Computed values

SnCd3 [Pm-3m, cubic] by r²SCAN => V/N 23 Å^3/atom
Bi2NiMgY [R3m, rhombohedral] by HSE06+D3 => crystal density 8.50 g/cm^3, energy above the lowest-energy combination of other phases 46 meV atom⁻¹
Hf6Y2LaN9 [P-31m, trigonal] by r²SCAN => incompressibility 228 GPa
Ir2RuTi2Si2 [I-42d, tetragonal] by r²SCAN => net magnetic moment μ 0.0 μ_B/atom
V2Hf2Si3 (1 1 0) [P2_1/c, monoclinic] by r²SCAN => surface energy 2.4 J/m²
ScMgGeAs [Cmcm] by r²SCAN => incompressibility 67 GPa
ZnHfSi [Pnma, orthorhombic] by r²SCAN => V/N 16 Å^3/atom
Cs2C14As3 (0 1 0) [P-1, triclinic] by r²SCAN+rVV10 => surface energy 0.1 J/m²
SnO [P4/ncc, tetragonal] by r²SCAN+rVV10 => shear modulus 14 GPa, E 35 GPa
HfMgSe3 [P-31m, trigonal] by r²SCAN => crystal density 6.13 g/cm^3, energy of cohesion 4.59 eV atom⁻¹
Rh2Cd2O7 [Fd-3m, cubic] by r²SCAN => net magnetic moment μ 0.3 μ_B/atom
Ca3MnN3 [Cmcm] by r²SCAN => net magnetic moment μ 0.0 μ_B/atom